Computed values

solution-phase reaction SiF$_{3}$(OHf(OH)$_{3}$) + H$_{3}$PO$_{4}$ = SiF$_{3}$(OP(O)(OH)$_{2}$) + Hf(OH)$_{4}$ (as written, in water), purely implicit solvation in pure water, undissociated molecules at 1 M by LC-ωPBE-D3(BJ)/SMD//B3LYP-D4 (remark: checked against only a few measurements) => Gibbs free energy change for the reaction at 25 °C 53.6 kJ/mol
aq. reaction producing SiF(OH)$_{2}$(CH$_{2}$OH) + SiH$_{3}$(OH) from HF + Si(OH)$_{2}$(CH$_{2}$OH)(OSiH$_{3}$), purely implicit solvation in pure water, undissociated molecules at 1 M by DLPNO-CCSD(T)/CBS//B3LYP-D4 plus ωB97M-V/SMD solvation (remark: checked against only a few measurements; the continuum hydrates HF too weakly) => Gibbs free energy change for the reaction at 25 °C -29.3 kJ/mol
the aqueous reaction SiF2(OH)(CH3) + H3PO4 → CH4 + SiF2(OH)(OP(O)(OH)2), undissociated molecules at 1 mol/L in pure water, no explicit solvent by ωB97M-V/SMD//B3LYP-D4 (remark: checked against only a few measurements) => Gibbs free energy change for the reaction at 25 °C -66.2 kJ/mol, electronic reaction energy ΔE -74.1 kJ/mol
aq. reaction producing HCl + SiH$_{2}$(OH)(GeH$_{3}$) from HOCl + SiH$_{3}$(GeH$_{3}$), purely implicit solvation in pure water, undissociated molecules at 1 M by PBE0-D3(BJ)/SMD//B3LYP-D4 (remark: checked against only a few measurements) => Gibbs free energy change for the reaction at 25 °C -317.4 kJ/mol
aqueous reaction Si(CH3)2(OSiH3)(C(CH3)3) + H3PO4 → Si(CH3)2(C(CH3)3)(OP(O)(OH)2) + SiH3(OH), purely implicit solvation in pure water, undissociated molecules at 1 M by r²SCAN-D4/SMD//B3LYP-D4 (remark: checked against only a few measurements) => Gibbs free energy change for the reaction at 25 °C -0.3 kJ/mol
aqueous reaction Si(CH3)3(OSi(OH)3) + H3PO4 → Si(OH)(CH3)3 + Si(OH)3(OP(O)(OH)2), purely implicit solvation in pure water, undissociated molecules at 1 M by PBE0-D3(BJ)/SMD//B3LYP-D4 (remark: checked against only a few measurements) => Gibbs free energy change for the reaction at 25 °C 13.3 kJ/mol
aq. reaction producing H$_{2}$O + Si(OH)$_{2}$(OOH)(OSiH$_{3}$) from H$_{2}$O$_{2}$ + Si(OH)$_{3}$(OSiH$_{3}$), purely implicit solvation in pure water, undissociated molecules at 1 M by ωB97M-V/SMD//B3LYP-D4 (remark: checked against only a few measurements) => Gibbs free energy change for the reaction at 25 °C 24.7 kJ/mol, electronic reaction energy ΔE 11.8 kJ/mol
aq. reaction producing GeH(ONH$_{2}$)(SiH$_{3}$)$_{2}$ + H$_{2}$ from NH$_{2}$OH + GeH$_{2}$(SiH$_{3}$)$_{2}$, purely implicit solvation in pure water, undissociated molecules at 1 M by DLPNO-CCSD(T)/CBS//B3LYP-D4 plus ωB97M-V/SMD solvation (remark: checked against only a few measurements) => Gibbs free energy change for the reaction at 25 °C 17.7 kJ/mol
process H$_{2}$O + W(O)$_{2}$(OH)(NHW(O)$_{2}$(OH)) → W(O)$_{2}$(OH)(NH$_{2}$) + W(O)$_{2}$(OH)$_{2}$ in the aqueous phase, purely implicit solvation in pure water, undissociated molecules at 1 M by r²SCAN-D4/SMD//B3LYP-D4 (remark: checked against only a few measurements) => Gibbs free energy change for the reaction at 25 °C -55.8 kJ/mol
formation of PH3 and AlBrCl2(H2O) from HBr and AlCl2(PH2)(H2O) in aqueous solution, non-ionized species at 1 mol·L⁻¹ in pure water, solvent not modeled explicitly by ωB97M-V/SMD//B3LYP-D4 (remark: checked against only a few measurements) => Gibbs free energy change for the reaction at 25 °C -115.5 kJ/mol, electronic reaction energy ΔE -115.9 kJ/mol
aq. reaction producing SiH$_{3}$(NH$_{2}$) + Si(NH$_{2}$)(OOH)(NHSiH$_{3}$)$_{2}$ from Si(NH$_{2}$)(NHSiH$_{3}$)$_{3}$ + H$_{2}$O$_{2}$, purely implicit solvation in pure water, undissociated molecules at 1 M by PBE0-D3(BJ)/SMD//B3LYP-D4 (remark: checked against only a few measurements) => Gibbs free energy change for the reaction at 25 °C -18.2 kJ/mol
aq. reaction producing SiF$_{3}$(OSiH$_{2}$SiH$_{3}$) + H$_{2}$O from SiF$_{3}$(SiH$_{2}$SiH$_{3}$) + H$_{2}$O$_{2}$, purely implicit solvation in pure water, undissociated molecules at 1 M by DLPNO-CCSD(T)/CBS//B3LYP-D4 plus ωB97M-V/SMD solvation (remark: checked against only a few measurements) => Gibbs free energy change for the reaction at 25 °C -538.4 kJ/mol
aqueous reaction HF + C6H10O3Si2 (SMILES O[Si](O)(O[SiH3])c1ccccc1) → SiH3(OH) + C6H7FO2Si (SMILES O[Si](O)(F)c1ccccc1), purely implicit solvation in pure water, undissociated molecules at 1 M by r²SCAN-D4/SMD//B3LYP-D4 (remark: checked against only a few measurements; the continuum hydrates HF too weakly) => Gibbs free energy change for the reaction at 25 °C -31.9 kJ/mol
aq. reaction producing H$_{2}$ + Ge(OH)(GeH$_{3}$)(SiH$_{3}$)$_{2}$ from H$_{2}$O + GeH(GeH$_{3}$)(SiH$_{3}$)$_{2}$, purely implicit solvation in pure water, undissociated molecules at 1 M by r²SCAN-D4/SMD//B3LYP-D4 (remark: checked against only a few measurements) => Gibbs free energy change for the reaction at 25 °C 8.5 kJ/mol
the aqueous reaction S(O)2(OH)(OOH) + SiH(SiH3)(OSiH3)2 → H2SO4 + SiH(OSiH3)3, undissociated molecules at 1 mol/L in pure water, no explicit solvent by DLPNO-CCSD(T)/CBS//B3LYP-D4 plus ωB97M-V/SMD solvation (remark: checked against only a few measurements) => Gibbs free energy change for the reaction at 25 °C -581.8 kJ/mol
aq. reaction producing H$_{2}$O + Ge(GeH$_{3}$)(OGeH$_{3}$)$_{3}$ from H$_{2}$O$_{2}$ + Ge(GeH$_{3}$)$_{2}$(OGeH$_{3}$)$_{2}$, purely implicit solvation in pure water, undissociated molecules at 1 M by ωB97M-V/SMD//B3LYP-D4 (remark: checked against only a few measurements) => Gibbs free energy change for the reaction at 25 °C -379.2 kJ/mol, electronic reaction energy ΔE -397.9 kJ/mol